First-principles data

- pair of neutral H and Ir atoms in vacuum, lowest electronic state found, relative to the separated-atom limit: scalar-relativistic CCSD(T) (remark: not checked against measurements; lacks spin-orbit coupling, which matters here) pair potential V(r) at r = 1 Å 4.756 eV, pair potential V(r) at r = 1.1 Å 1.030 eV, pair potential V(r) at r = 1.2 Å -1.152 eV, pair potential V(r) at r = 1.3 Å -2.359 eV
- pair of neutral Sc and Pb atoms in vacuum, lowest electronic state found, relative to the separated-atom limit: scalar-relativistic Hartree-Fock (remark: not checked against measurements; lacks spin-orbit coupling, which matters here) pair potential V(r) at r = 1 Å 197.3 eV, pair potential V(r) at r = 1.1 Å 134.2 eV, pair potential V(r) at r = 1.2 Å 92.93 eV, pair potential V(r) at r = 1.3 Å 64.91 eV, pair potential V(r) at r = 1.4 Å 45.48 eV, pair potential V(r) at r = 1.5 Å 32.07 eV
- an isolated pair of neutral Ga and Ta atoms, lowest electronic state found, relative to the separate atoms: scalar-relativistic PBE0 (remark: not checked against measurements) pair potential V(r) at r = 0.35 Å 7910.8 eV, pair potential V(r) at r = 0.4 Å 5335.6 eV, pair potential V(r) at r = 0.45 Å 3732.8 eV, pair potential V(r) at r = 0.5 Å 2681.1 eV, pair potential V(r) at r = 0.6 Å 1429.4 eV, pair potential V(r) at r = 0.7 Å 778.6 eV
- pair of neutral Kr and Ba atoms in vacuum, lowest electronic state found, relative to the separated-atom limit: scalar-relativistic CCSD(T) (remark: not checked against measurements) pair potential V(r) at r = 1.5 Å 50.51 eV, pair potential V(r) at r = 1.6 Å 36.49 eV, pair potential V(r) at r = 1.8 Å 19.37 eV, pair potential V(r) at r = 2 Å 10.36 eV, pair potential V(r) at r = 2.2 Å 5.509 eV, pair potential V(r) at r = 2.4 Å 2.908 eV
- an isolated pair of neutral Ir and Bi atoms, lowest electronic state found, relative to the separate atoms: scalar-relativistic r²SCAN (remark: not checked against measurements; lacks spin-orbit coupling, which matters here) pair potential V(r) at r = 1.2 Å 160.3 eV, pair potential V(r) at r = 1.3 Å 104.1 eV, pair potential V(r) at r = 1.4 Å 67.35 eV, pair potential V(r) at r = 1.5 Å 42.53 eV, pair potential V(r) at r = 1.6 Å 25.78 eV, pair potential V(r) at r = 1.8 Å 7.691 eV
- pair of neutral Be and Sn atoms in vacuum, lowest electronic state found, relative to the separated-atom limit: scalar-relativistic CCSD(T) (remark: not checked against measurements) pair potential V(r) at r = 0.9 Å 65.24 eV, pair potential V(r) at r = 1 Å 43.16 eV, pair potential V(r) at r = 1.1 Å 29.38 eV, pair potential V(r) at r = 1.2 Å 20.36 eV, pair potential V(r) at r = 1.3 Å 14.21 eV, pair potential V(r) at r = 1.4 Å 9.898 eV
- pair of neutral F and K atoms in vacuum, lowest electronic state found, relative to the separated-atom limit: scalar-relativistic MP2 (remark: not checked against measurements) pair potential V(r) at r = 0.4 Å 814.0 eV, pair potential V(r) at r = 0.45 Å 615.5 eV, pair potential V(r) at r = 0.5 Å 465.9 eV, pair potential V(r) at r = 0.6 Å 258.6 eV, pair potential V(r) at r = 0.7 Å 144.8 eV, pair potential V(r) at r = 0.8 Å 83.81 eV
- pair of neutral P and Bi atoms in vacuum, lowest electronic state found, relative to the separated-atom limit: scalar-relativistic PBE0 (remark: not checked against measurements; lacks spin-orbit coupling, which matters here) pair potential V(r) at r = 1 Å 154.2 eV, pair potential V(r) at r = 1.1 Å 101.4 eV, pair potential V(r) at r = 1.2 Å 67.45 eV, pair potential V(r) at r = 1.3 Å 44.71 eV, pair potential V(r) at r = 1.4 Å 29.03 eV, pair potential V(r) at r = 1.5 Å 18.08 eV
- an isolated pair of neutral V and Pb atoms, lowest electronic state found, relative to the separate atoms: scalar-relativistic r²SCAN (remark: not checked against measurements; r2SCAN's free V atom has a configuration that isn't the lowest in CCSD(T); lacks spin-orbit coupling, which matters here) pair potential V(r) at r = 1 Å 190.2 eV, pair potential V(r) at r = 1.1 Å 127.2 eV, pair potential V(r) at r = 1.2 Å 85.62 eV, pair potential V(r) at r = 1.3 Å 56.81 eV, pair potential V(r) at r = 1.4 Å 37.52 eV, pair potential V(r) at r = 1.5 Å 24.68 eV
- isolated K⁰–K⁰ atom pair, lowest electronic state found, relative to the separated-atom limit: scalar-relativistic r²SCAN (remark: not checked against measurements) pair potential V(r) at r = 1.8 Å 7.467 eV, pair potential V(r) at r = 2 Å 3.966 eV, pair potential V(r) at r = 2.2 Å 2.175 eV, pair potential V(r) at r = 2.4 Å 1.226 eV, pair potential V(r) at r = 2.6 Å 0.679 eV, pair potential V(r) at r = 2.8 Å 0.325 eV
- pair of neutral Be and C atoms in vacuum, lowest electronic state found, relative to the separated-atom limit: scalar-relativistic PBE0 (remark: not checked against measurements) pair potential V(r) at r = 1.2 Å 1.049 eV, pair potential V(r) at r = 1.3 Å -0.675 eV, pair potential V(r) at r = 1.4 Å -1.726 eV
- pair of neutral Ar and Se atoms in vacuum, lowest electronic state found, relative to the separated-atom limit: scalar-relativistic LDA (remark: not checked against measurements) pair potential V(r) at r = 1.8 Å 3.064 eV, pair potential V(r) at r = 2 Å 1.224 eV, pair potential V(r) at r = 2.2 Å 0.636 eV, pair potential V(r) at r = 2.4 Å 0.570 eV, pair potential V(r) at r = 2.6 Å 0.175 eV, pair potential V(r) at r = 2.8 Å 0.002 eV
- pair of neutral Sb and Lu atoms in vacuum, lowest electronic state found, relative to the separated-atom limit: scalar-relativistic LDA (remark: not checked against measurements) pair potential V(r) at r = 0.9 Å 427.6 eV, pair potential V(r) at r = 1 Å 271.0 eV, pair potential V(r) at r = 1.1 Å 176.6 eV, pair potential V(r) at r = 1.2 Å 116.2 eV, pair potential V(r) at r = 1.3 Å 76.60 eV, pair potential V(r) at r = 1.4 Å 50.02 eV
- an isolated pair of neutral B and Ti atoms, lowest electronic state found, relative to the separate atoms: scalar-relativistic CCSD(T) (remark: not checked against measurements; less sure, as one determinant describes the pair poorly) pair potential V(r) at r = 1 Å 19.40 eV, pair potential V(r) at r = 1.6 Å -0.416 eV
- pair of neutral Cr and Ge atoms in vacuum, lowest electronic state found, relative to the separated-atom limit: scalar-relativistic MP2 (remark: not checked against measurements) pair potential V(r) at r = 1.2 Å 38.43 eV, pair potential V(r) at r = 1.3 Å 25.78 eV, pair potential V(r) at r = 1.4 Å 16.34 eV, pair potential V(r) at r = 1.5 Å 10.28 eV, pair potential V(r) at r = 1.6 Å 6.312 eV, pair potential V(r) at r = 1.8 Å 1.979 eV
- pair of neutral Be and Ne atoms in vacuum, lowest electronic state found, relative to the separated-atom limit: scalar-relativistic CCSD(T) (remark: not checked against measurements) pair potential V(r) at r = 2 Å 0.662 eV, pair potential V(r) at r = 2.2 Å 0.425 eV, pair potential V(r) at r = 2.4 Å 0.260 eV, pair potential V(r) at r = 2.6 Å 0.151 eV, pair potential V(r) at r = 2.8 Å 0.083 eV, pair potential V(r) at r = 3 Å 0.042 eV
- pair of neutral Cs and Re atoms in vacuum, lowest electronic state found, relative to the separated-atom limit: scalar-relativistic r²SCAN (remark: not checked against measurements) pair potential V(r) at r = 0.9 Å 510.1 eV, pair potential V(r) at r = 1 Å 325.0 eV, pair potential V(r) at r = 1.1 Å 210.2 eV
- pair of neutral P and Cu atoms in vacuum, lowest electronic state found, relative to the separated-atom limit: scalar-relativistic LDA (remark: not checked against measurements) pair potential V(r) at r = 1.1 Å 33.23 eV, pair potential V(r) at r = 1.2 Å 20.02 eV, pair potential V(r) at r = 1.3 Å 11.46 eV, pair potential V(r) at r = 1.4 Å 5.814 eV, pair potential V(r) at r = 1.5 Å 2.106 eV, pair potential V(r) at r = 1.6 Å -0.277 eV
- pair of neutral Nb and Bi atoms in vacuum, lowest electronic state found, relative to the separated-atom limit: scalar-relativistic ωB97M-V (remark: not checked against measurements) pair potential V(r) at r = 0.4 Å 7793.1 eV, pair potential V(r) at r = 0.45 Å 5454.6 eV, pair potential V(r) at r = 0.5 Å 3918.9 eV, pair potential V(r) at r = 0.6 Å 2173.9 eV, pair potential V(r) at r = 0.7 Å 1275.4 eV, pair potential V(r) at r = 0.8 Å 763.6 eV
- pair of neutral Na and Ag atoms in vacuum, lowest electronic state found, relative to the separated-atom limit: scalar-relativistic ωB97M-V (remark: not checked against measurements) pair potential V(r) at r = 0.2 Å 9482.2 eV, pair potential V(r) at r = 0.25 Å 5824.1 eV, pair potential V(r) at r = 0.3 Å 3817.1 eV, pair potential V(r) at r = 0.35 Å 2649.0 eV, pair potential V(r) at r = 0.4 Å 1907.2 eV, pair potential V(r) at r = 0.45 Å 1382.5 eV
- pair of neutral Al and Ar atoms in vacuum, lowest electronic state found, relative to the separated-atom limit: scalar-relativistic MP2 (remark: not checked against measurements) pair potential V(r) at r = 0.45 Å 826.9 eV, pair potential V(r) at r = 0.5 Å 611.3 eV, pair potential V(r) at r = 0.6 Å 356.1 eV, pair potential V(r) at r = 0.7 Å 224.9 eV, pair potential V(r) at r = 0.8 Å 151.8 eV, pair potential V(r) at r = 0.9 Å 106.9 eV
- pair of neutral Ag and Os atoms in vacuum, lowest electronic state found, relative to the separated-atom limit: scalar-relativistic LDA (remark: not checked against measurements) pair potential V(r) at r = 0.9 Å 418.6 eV, pair potential V(r) at r = 1 Å 255.0 eV
- pair of neutral C and Mo atoms in vacuum, lowest electronic state found, relative to the separated-atom limit: scalar-relativistic r²SCAN (remark: not checked against measurements) pair potential V(r) at r = 1.5 Å -3.802 eV
- pair of neutral Ir and Tl atoms in vacuum, lowest electronic state found, relative to the separated-atom limit: scalar-relativistic ωB97M-V (remark: not checked against measurements) pair potential V(r) at r = 1 Å 361.3 eV, pair potential V(r) at r = 1.1 Å 231.0 eV